non-crystalline InGaZnO4 formed by cooling at 270 kelvin per picosecond, defect-free, quenched sample 4 / HSE06 ΔSCF on r²SCAN geometries (remark: such values missed their lab check; a learned potential made the glass) / change in the site-averaged binding-energy spacing ΔEB(O 1s − In 3d) on going from crystalline In2O3 to the sample 0.11 eV / Δ(ΔBE) vs. crystalline β-Ga2O3 (mean O 1s BE minus mean Ga 2p BE) -0.52 eV / change in the site-averaged binding-energy spacing ΔEB(O 1s − Zn 2p) on going from crystalline ZnO to the sample -0.39 eV